Calculated properties

crystal & symmetry & theory & magnetic moment per atom [Bohr magnetons per atom] \\
\hline
orthorhombic AuNaTe & Pnma & r2SCAN+rVV10 & 0.00 \\
monoclinic LiSbP₂Se₆ & P2₁ & r²SCAN & 0.00 \\
tetragonal InCsF₄ & P4/mmm & r²SCAN & 0.00 \\
orthorhombic SnCl₃F & C222₁ & r2SCAN+rVV10 & 0.00 \\
cubic InNb₆Te & Pm-3 & r²SCAN & 0.00 \\
monoclinic CNOF₅ & Cm & rev-vdW-DF2 & 0.00 \\
cubic PtSiSb & P2₁3 & r²SCAN & 0.00 \\
Ge3Cl4F4 & C2 & r2SCAN+rVV10 & 0.00 \\
tetragonal In₃₇ZnCdRh₅ & P4 & r²SCAN & 0.00 \\
rhombohedral PbHfB₂O₆ & R-3 & r²SCAN & 0.00 \\
tetragonal Al₃ZnPd₄ & P4/mmm & r²SCAN & 0.00 \\
tetragonal AlGaLi₂Te₄ & I-4 & r²SCAN & 0.00 \\